V12ZnHg3N2 (I4mm) by SevenNet-0 (machine-learned potential) → volume 13.8 Å³/atom
orthorhombic Ga2AgAsSeS (C2221) by WC → volume 23.2 Å³/atom
tetragonal NbTa3Hf4N4 (I4mm) by r²SCAN+SOC → volume 14.1 Å³/atom
orthorhombic Ru6TiSi5 (Cmmm) by PBEsol → volume 12.6 Å³/atom